Ti3Mo3Ge2Si [P-62m, #189] (uniaxially strained by -2% along [0001]) was studied in mBEEF, where its volume equals 15 Å³/atom.